DFT results

| Crystal | Symmetry | Case | Functional | net magnetic moment μ [μ_B/atom] |
|---|---|---|---|---|
| HfMnNb₂O₈ | P2 | - | r2SCAN meta-GGA | 0.00 |
| O₅RuW | I4mm | on the lattice of SnWO5 | PW91 | 0.45 |
| CoCuNi₂ | P2/m | - | revPBE | 0.69 |
| Fe6GaBi | P-6m2 | - | DFT-LDA | 1.51 |